Calculated properties

* gas-phase dissociative ionization e⁻ + SnH3(iPr) → SnH2(iPr) + H⁺ + 2 e⁻: PBE0-D3(BJ)//ωB97X-D3(BJ) (remark: not checked against measurements) 0 K thermochemical limit for the reaction 16.72 eV
* appearance of Cl⁺ from gaseous ZrClI under electron impact (co-products: ZrI + 2 e⁻): ωB97M-V//ωB97X-D3(BJ) (remark: not checked against measurements; a ground state's spin is unsure) 0 K thermochemical limit for the reaction 18.32 eV
* the gas-phase ion-pair formation e⁻ + RhMe(CO)4 → Rh(CO)4⁺ + CH3⁻ + e⁻: PBE0-D3(BJ)//ωB97X-D3(BJ) (remark: not checked against measurements) 0 K thermochemical limit for the reaction 8.68 eV
* gas-phase dissociative electron attachment e⁻ + MoOCl(NEtMe) → MoO(NEtMe)⁻ + Cl: PBE0-D3(BJ)//ωB97X-D3(BJ) (remark: not checked against measurements; a ground state's spin is unsure) 0 K thermochemical limit for the reaction 3.80 eV
* dissociative electron attachment to gas-phase CrO₂Cl₂ yielding Cl⁻ and CrO₂Cl: B2GP-PLYP-D3(BJ)//ωB97X-D3(BJ) (remark: not checked against measurements; the double hybrid and the other functionals disagree; spin-contaminated) 0 K thermochemical limit for the reaction 2.78 eV
* gas-phase dissociative ionization e⁻ + MoCl(NCMe) → MoCl⁺ + MeCN + 2 e⁻, NCMe: acetonitrile: PBE0-D3(BJ)//ωB97X-D3(BJ) (remark: not checked against measurements; a ground state's spin is unsure) 0 K thermochemical limit for the reaction 9.62 eV
* electron-impact cracking of OsH₂ gas to OsH⁺ + H + 2e⁻: ωB97M-V//ωB97X-D3(BJ) (remark: not checked against measurements) 0 K thermochemical limit for the reaction 11.06 eV
* electron-impact cracking of SbH₂Cl gas to SbHCl⁺ + H + 2e⁻: CCSD(T)//ωB97X-D3(BJ) (remark: not checked against measurements) 0 K thermochemical limit for the reaction 11.12 eV
* dissociative attachment process e + OsO₃F → O + OsO₂F⁻ in the gas phase: ωB97M-V//ωB97X-D3(BJ) (remark: not checked against measurements) 0 K thermochemical limit for the reaction 0.90 eV
* the gas-phase dissociative ionization e⁻ + FeO(OH)2 → Fe(OH)2 + O⁺ + 2 e⁻: ωB97M-V//ωB97X-D3(BJ) (remark: not checked against measurements; the double hybrid and the other functionals disagree) 0 K thermochemical limit for the reaction 16.27 eV
* gas-phase dissociative ionization e⁻ + Nb(NtBu)H3 → Nb(NtBu)H2 + H⁺ + 2 e⁻: r2SCAN-D4//ωB97X-D3(BJ) (remark: not checked against measurements) 0 K thermochemical limit for the reaction 16.58 eV
* the gas-phase dissociative ionization e⁻ + SiH(NHtBu) → SiH⁺ + NHtBu + 2 e⁻: ωB97M-V//ωB97X-D3(BJ) (remark: not checked against measurements) 0 K thermochemical limit for the reaction 12.10 eV
* gas-phase dissociative electron attachment e⁻ + EtCHO → CH3CHCHO⁻ + H, parent molecule: propanal: ωB97M-V//ωB97X-D3(BJ) (remark: not checked against measurements) 0 K thermochemical limit for the reaction 2.25 eV
* reaction MoHCl₃(g) + e⁻ → MoHCl₂⁺(g) + Cl⁻(g) + e⁻: CCSD(T)//ωB97X-D3(BJ) (remark: not checked against measurements) 0 K thermochemical limit for the reaction 9.08 eV
* reaction SnI₂(g) + e⁻ → SnI⁺(g) + I⁻(g) + e⁻: PBE0-D3(BJ)//ωB97X-D3(BJ) (remark: not checked against measurements) 0 K thermochemical limit for the reaction 6.74 eV
* CN⁻ + C₂H fragmentation channel in DEA to gaseous HC₃N, parent molecule: cyanoacetylene: r2SCAN-D4//ωB97X-D3(BJ) (remark: not checked against measurements) 0 K thermochemical limit for the reaction 2.79 eV
* electron-impact cracking of SiF(NH₂) gas to Si(NH₂)⁺ + F + 2e⁻: r2SCAN-D4//ωB97X-D3(BJ) (remark: not checked against measurements) 0 K thermochemical limit for the reaction 13.24 eV
* the gas-phase dissociative electron attachment e⁻ + V(O)Me3 → V(O)Me2⁻ + CH3: r2SCAN-D4//ωB97X-D3(BJ) (remark: not checked against measurements) 0 K thermochemical limit for the reaction 1.17 eV
* the gas-phase dissociative electron attachment e⁻ + RhCp(CO)(PF3) → Rh(CO)(PF3)⁻ + Cp: PBE0-D3(BJ)//ωB97X-D3(BJ) (remark: not checked against measurements) 0 K thermochemical limit for the reaction 1.53 eV
* gas-phase dissociative ionization e⁻ + TiCl4(OMe2) → TiCl4 + Me2O⁺ + 2 e⁻: ωB97M-V//ωB97X-D3(BJ) (remark: not checked against measurements) 0 K thermochemical limit for the reaction 10.15 eV
* EI fragmentation WCl₄(OH) + e⁻ → [OH]⁺ + WCl₄ + 2e⁻ (gas phase): ωB97M-V//ωB97X-D3(BJ) (remark: not checked against measurements) 0 K thermochemical limit for the reaction 16.43 eV
* gas-phase ion-pair formation e⁻ + ZnMe(nBu) → Zn(nBu)⁺ + CH3⁻ + e⁻: PBE0-D3(BJ)//ωB97X-D3(BJ) (remark: not checked against measurements) 0 K thermochemical limit for the reaction 9.82 eV
* gas-phase reaction e + HfCl₃(O₂CH) → HfCl₃ + O₂CH⁺ + 2e with rearrangement of the cation: B2GP-PLYP-D3(BJ)//ωB97X-D3(BJ) (remark: not checked against measurements) 0 K thermochemical limit for the reaction 13.19 eV
* gas-phase dissociative ionization e⁻ + NEtMe2 → NEtMe + CH3⁺ + 2 e⁻, parent molecule: ethyldimethylamine: CCSD(T)//ωB97X-D3(BJ) 0 K thermochemical limit for the reaction 13.07 eV
* gas-phase dissociative electron attachment e⁻ + Ta(NEt)I3 → TaI3 + NEt⁻: PBE0-D3(BJ)//ωB97X-D3(BJ) (remark: not checked against measurements; a ground state's spin is unsure) 0 K thermochemical limit for the reaction 5.98 eV
* appearance of Cl⁺ from gaseous ZrH₂Cl₂ under electron impact (co-products: ZrH₂Cl + 2 e⁻): ωB97M-V//ωB97X-D3(BJ) (remark: not checked against measurements; a structure keeps a stray imaginary mode) 0 K thermochemical limit for the reaction 18.18 eV
* gas-phase dissociative ionization e⁻ + InCpMe2 → InMe2⁺ + Cp + 2 e⁻: PBE0-D3(BJ)//ωB97X-D3(BJ) (remark: not checked against measurements) 0 K thermochemical limit for the reaction 8.33 eV
* dissociative electron attachment to gas-phase GaH₂(OH) yielding H⁻ and GaH(OH): PBE0-D3(BJ)//ωB97X-D3(BJ) (remark: not checked against measurements) 0 K thermochemical limit for the reaction 2.62 eV
* the gas-phase dissociative electron attachment e⁻ + CH2(SiCl3)2 → SiCl3CH2⁻ + SiCl3, parent molecule: bis(trichlorosilyl)methane: CCSD(T)//ωB97X-D3(BJ) (remark: not checked against measurements) 0 K thermochemical limit for the reaction 1.81 eV
* the gas-phase dissociative electron attachment e⁻ + HCOOMe → CH2OCHO + H⁻, parent molecule: methyl formate: CCSD(T)//ωB97X-D3(BJ) (remark: not checked against measurements) 0 K thermochemical limit for the reaction 3.51 eV
* gas-phase dissociative ionization e⁻ + TiCp(OMe) → Ti(OMe)⁺ + Cp + 2 e⁻: r2SCAN-D4//ωB97X-D3(BJ) (remark: not checked against measurements) 0 K thermochemical limit for the reaction 10.50 eV
* gas-phase dissociative ionization e⁻ + Rh(EtCp)(cod) → Rh(cod) + EtCp⁺ + 2 e⁻, cod: 1,5-cyclooctadiene: B2GP-PLYP-D3(BJ)//ωB97X-D3(BJ) (remark: not checked against measurements; a ground state's spin is unsure) 0 K thermochemical limit for the reaction 12.16 eV